DFT results

Calculations on the (1 0 1) facet of tetragonal RhAuIn4 (P4/mmm) (slab thickness = 7.4 Å) with BEEF-vdW (remark: doubtful) yield a DOS near EF (about ±0.2 eV) of 0.529 states/eV per atom.
Calculations on the (1 1 0) facet of tetragonal TaIr (P4/mmm) (slab thickness = 10.1 Å) with PBEsol yield a DOS near EF (about ±0.2 eV) of 1.024 states/eV per atom.
With r²SCAN+D3(BJ), we obtain for the (10-10) facet of rhombohedral CaAg2Ga (R-3m) (slab thickness = 6.5 Å) a DOS near EF (about ±0.2 eV) of 0.506 states/eV per atom.
Calculations on tetragonal WPtNi (I4mm) with r2SCAN yield a DOS near EF (about ±0.2 eV) of 0.826 states/eV per atom and an average Fermi velocity of 4.016 10⁵ m/s.
With r2SCAN, we obtain for the (11-20) facet of trigonal discandium carbide (P-3m1) (slab thickness = 11.5 Å) a DOS near EF (about ±0.2 eV) of 0.746 states/eV per atom.
With vdW-DF3-opt1, we obtain for a (001) surface slab of InSn2 (with a thickness of about 7 Å) (remark: doubtful) a DOS near EF (about ±0.2 eV) of 0.657 states/eV per atom.
Calculations on the (110) surface of Nb2RhAu2 (Immm) (9.3 Å film) with r2SCAN yield a DOS near EF (about ±0.2 eV) of 0.808 states/eV per atom.
With HISS+SOC, we obtain for the (100) surface of TaW3 (Immm) (9.5 Å film) a DOS near EF (about ±0.2 eV) of 0.426 states/eV per atom.
Calculations on the (110) surface of Zr3Ga7 (C2/m) (7.7 Å film) with WC yield a DOS near EF (about ±0.2 eV) of 0.426 states/eV per atom.
With r²SCAN+rVV10, we obtain for the (1 1 0) facet of cubic MgPtNiAl (F-43m) (slab thickness = 17.0 Å) a DOS near EF (about ±0.2 eV) of 0.500 states/eV per atom.
Calculations on Y2SiS (I41/amd) with HSE06 yield a DOS near EF (about ±0.2 eV) of 0.124 states/eV per atom.
With r2SCAN, we obtain for the (11-20) facet of trigonal PtCu2 (P-3m1) (slab thickness = 5.3 Å) a DOS near EF (about ±0.2 eV) of 0.360 states/eV per atom.
Calculations on the (1 0 0) facet of tetragonal Ta4Ru (I4/m) (slab thickness = 7.2 Å) with PBEsol yield a DOS near EF (about ±0.2 eV) of 0.835 states/eV per atom.
With PBEsol, we obtain for a (111) film of Mg3Ga (about 12 Å thick) (remark: doubtful) a DOS near EF (about ±0.2 eV) of 0.419 states/eV per atom.
Calculations on the (10-10) facet of rhombohedral IrNi (R-3m) (slab thickness = 5.3 Å) with vdW-DF yield a DOS near EF (about ±0.2 eV) of 1.747 states/eV per atom, a spin polarisation near the Fermi level of -13.71 % and a maximum local spin moment of 0.564 Bohr magnetons.
Calculations on HoNiBi (F-43m) with LDA yield a DOS near EF (about ±0.2 eV) of 5.860 states/eV per atom, an average Fermi velocity of 0.311 10⁵ m/s, a spin polarisation near the Fermi level of -96.39 % and a maximum local spin moment of 3.634 Bohr magnetons.